Computed values

Al3Hf [I4/mmm], interstitial N, D022 structure | r²SCAN (remark: not checked against measurements) | defect formation energy relative to the lowest-energy N site at the Al-rich limit where a native defect becomes spontaneous 0.00 eV | defect formation energy relative to the lowest-energy N site at the Hf-rich limit where a native defect becomes spontaneous 0.00 eV | formation energy relative to the most stable N site, at the midpoint of the chemical potential range 0.00 eV
Pd2Al3 [P-3m1], off-center N on Pd's site | PBEsol (remark: not checked against measurements) | defect formation energy relative to the lowest-energy N site at the Pd-rich limit where a native defect becomes spontaneous 0.16 eV | defect formation energy relative to the lowest-energy N site at the Al-rich limit where a native defect becomes spontaneous 0.00 eV | formation energy relative to the most stable N site, at the midpoint of the chemical potential range 0.00 eV
RhSi [#198], off-center substitutional N at the Si site | r²SCAN (remark: not checked against measurements) | defect formation energy relative to the lowest-energy N site at the Rh-rich limit where a native defect becomes spontaneous 0.00 eV | defect formation energy relative to the lowest-energy N site at the Si-rich limit where a native defect becomes spontaneous 2.27 eV | formation energy relative to the most stable N site, at the midpoint of the chemical potential range 0.47 eV
PdSi [Pnma], interstitial N | PBEsol (remark: not checked against measurements) | defect formation energy relative to the lowest-energy N site at the Pd-rich limit where a native defect becomes spontaneous 0.02 eV | defect formation energy relative to the lowest-energy N site at the Si-rich limit where a native defect becomes spontaneous 1.62 eV | formation energy relative to the most stable N site, at the midpoint of the chemical potential range 0.82 eV